Compound & Case & Functional & Remark & Result \\
\hline
bare Cu(111) surface & reaction HfCp(NMe2)3 → C11H22HfN3* + H* (by C-H scission; HfCp(NMe2)3 = (cyclopentadienyl)tris(dimethylamido)hafnium) at a full inhibitor layer of trichloro(propyl)silane (bound by Si(nPr)Cl3 → SiC3H7Cl2* + Cl*; 2.0 per nm²), 1.48 nm² of surface per supercell & r2SCAN+rVV10 & not checked against measurements; the inhibitors move aside, over an unknown barrier & transition-state level, with the zero of energy at the separated reactants 0.06 eV; Ea from the adsorbed state 0.91 eV; increase in TS energy caused by the inhibitor, relative to the uninhibited surface, each at its best site 0.71 eV \\
amorphous Si₃N₄ film surface with NH₂ and NH site densities of 4.3 and 4.3 nm⁻², respectively & reaction RuO4 → RuO4* (in which the surface's Si-N bond parts) at a full inhibitor layer of butanoic acid (bound by nPrCOOH + NH2* → C4H7O2* + NH3; 4.3 per nm²), 1.16 nm² of surface per supercell & HSE06-D3(BJ)//r2SCAN+rVV10 & not checked against measurements; from a constrained structure, not a true saddle; its edge-sharing tetrahedra may be unusually reactive; its electronic state is in doubt; one patch of a glass that a learned potential made; the slab has a lower form & transition-state level, with the zero of energy at the separated reactants 4.34 eV; Ea from the adsorbed state 4.88 eV; increase in TS energy caused by the inhibitor, relative to the uninhibited surface, each at its best site 3.78 eV \\
bare Ru(0001) surface & reaction Ru(PhEt)(Et-chd) → Ru(PhEt)* + Et-chd* (Ru(PhEt)(Et-chd) = (1-ethyl-1,4-cyclohexadiene)(ethylbenzene)ruthenium) at a full inhibitor layer of acetylacetone (enol) (bound by Hacac → C5H7O2* + ½ H2; 2.5 per nm²), 1.57 nm² of surface per supercell & r2SCAN+rVV10 & not checked against measurements; from a constrained structure, not a true saddle; the inhibitors move aside, over an unknown barrier & transition-state level, with the zero of energy at the separated reactants 3.11 eV; Ea from the adsorbed state 4.15 eV; increase in TS energy caused by the inhibitor, relative to the uninhibited surface, each at its best site 5.22 eV \\
amorphous Al2O3 with 7.2 OH per nm² & reaction [C6H5N]H* + AlMe2(OiPr) → [C6H5N]AlMe(OiPr)* + CH4 (AlMe2(OiPr) = isopropoxodimethylaluminium) at a full inhibitor layer of aniline (bound by aniline + OH* → C6H6N* + H2O; 4.5 per nm²), less one molecule per cell,, 1.11 nm² cell & HSE06-D3(BJ)//r2SCAN+rVV10 & not checked against measurements; one patch of a glass that a learned potential made; the slab has a lower form & transition-state level, with the zero of energy at the separated reactants -0.01 eV; Ea from the adsorbed state 1.05 eV; ΔE_rxn (separated reactants → adsorbed products) -1.24 eV; reaction energy including product desorption, relative to the separated reactants -1.32 eV \\
non-crystalline SiO₂ with 4.1 surface OH groups per square nanometer & reaction [C2H2N3]* + MoO2Cl2 → Cl* + [C2H2N3]MoO2Cl at a full inhibitor layer of 1,2,4-triazole (bound by triazole + OH* → C2H2N3* + H2O; 3.4 per nm²), less one molecule per cell,, 1.45 nm² of surface per supercell & HSE06-D3(BJ)//r2SCAN+rVV10 & not checked against measurements; one patch of a glass that a learned potential made; the slab has a lower form & transition-state level, with the zero of energy at the separated reactants -0.12 eV; Ea from the adsorbed state 0.98 eV; reaction energy including product desorption, relative to the separated reactants 0.41 eV \\
porous OSG (SiCOH) with CH3/Si = 2/3 (Si₂₇C₁₈O₄₅H₅₄ cell) & reaction Si-CH3 + HF → Si-F + CH4 of one molecule with one Si-CH3 bond, attack at the Si of one SiO3C1 unit, 1.84 Å bond picked for low final-state energy, leaving C attached to 3 H and 1 Si at 109°, 111° and 113° to this bond & r2SCAN on r2SCAN+rVV10 geometries & barely checked against measurements; the glass is a bond-switching model; probably about 0.2 eV too low, to judge by coupled cluster on molecules & transition state energy ETS (referenced to the free gas and pristine glass) 1.50 eV; reaction barrier measured from the molecule's most stable state beside the bond 1.58 eV \\
bare TiN(100) & reaction Mo(MeCp)(CO)2(NO) → Mo(MeCp)(CO)2(NO)* (between the inhibitors; Mo(MeCp)(CO)2(NO) = dicarbonyl(methylcyclopentadienyl)(nitrosyl)molybdenum) at a full inhibitor layer of acetylacetone (enol) (bound by Hacac → C5H7O2* + ½ H2; 3.4 per nm²), less one molecule per cell,, 1.78 nm² cell & r2SCAN+rVV10 & not checked against measurements; the top may be a constrained point on the way into the layer & transition-state level, with the zero of energy at the separated reactants -0.12 eV; Ea from the adsorbed state 0.47 eV \\
Si₂N₂O in non-crystalline form & reaction Si-O + H2 → Si-H + H-O of one molecule with one Si-O bond, averaged over 3 representative bonds & r2SCAN+rVV10 & barely checked against measurements; a learned potential made the glass; probably about 0.2 eV too low, to judge by coupled cluster on molecules; at some sites the attacked bond doesn't fully break & transition state energy ETS (referenced to the free gas and pristine glass) 2.96 eV; reaction barrier measured from the molecule's most stable state beside the bond 2.79 eV \\
bare W(110) & reaction Ru(tmm)(CO)3 → Ru(tmm)(CO)3* (between the inhibitors; Ru(tmm)(CO)3 = tricarbonyl(trimethylenemethane)ruthenium) at a full inhibitor layer of (dimethylamino)trimethylsilane (bound by SiMe3(NMe2) → SiC5H14N* + ½ H2; 2.0 per nm²), 1.48 nm² cell & rev-vdW-DF2//r2SCAN+rVV10 & not checked against measurements; the top may be a constrained point on the way into the layer & transition-state level, with the zero of energy at the separated reactants 1.32 eV; Ea from the adsorbed state 1.60 eV \\
bare Mo(110) & reaction Hf(NMe2)4 → Hf(NMe2)3* + NMe2* (Hf(NMe2)4 = tetrakis(dimethylamido)hafnium) at a full inhibitor layer of butanal (bound by butanal → C4H7O* + ½ H2; 5.9 per nm²), 1.54 nm² cell & rev-vdW-DF2//r2SCAN+rVV10 & not checked against measurements; from a constrained structure, not a true saddle & transition-state level, with the zero of energy at the separated reactants 5.50 eV; Ea from the adsorbed state 6.02 eV; increase in TS energy caused by the inhibitor, relative to the uninhibited surface, each at its best site 8.24 eV \\
non-crystalline HfO₂ with 6.7 surface OH groups per square nanometer & reaction [C5H7O2]* + HfCl4 → Cl* + [C5H7O2]HfCl3* at a full inhibitor layer of acetylacetone (enol) (bound by Hacac + OH* → C5H7O2* + H2O; 3.3 per nm²), 1.19 nm² of surface per supercell & ωB97M-V//r2SCAN+rVV10 & not checked against measurements; one patch of a glass that a learned potential made; the top may be a constrained point on the way into the layer & transition-state level, with the zero of energy at the separated reactants -0.70 eV \\
non-crystalline Ta₂O₅ with 4.7 surface OH groups per square nanometer & reaction [C6H6N]* + MoO2Cl2 → Cl* + [C6H6N]MoO2Cl at a full inhibitor layer of aniline (bound by aniline + OH* → C6H6N* + H2O; 3.9 per nm²), less one molecule per cell,, 1.27 nm² of surface per supercell & rev-vdW-DF2//r2SCAN+rVV10 & not checked against measurements; one patch of a glass that a learned potential made; the slab has a lower form & transition-state level, with the zero of energy at the separated reactants 0.10 eV; Ea from the adsorbed state 0.57 eV; reaction energy including product desorption, relative to the separated reactants 0.22 eV \\